{"compound": "CsHF2", "space_group": "P63/mmc, hexagonal", "method": "hybrid DFT (HSE06)", "remark": "doubtful", "hole mass (harmonic mean over directions) [m_e]": 4.388}
{"compound": "Cs2H2Te", "space_group": "C2/c, monoclinic", "system": "+2% biaxial strain in (010), no Poisson relaxation", "method": "DFT (PBEsol)", "remark": "doubtful", "hole mass (harmonic mean over directions) [m_e]": 1.957}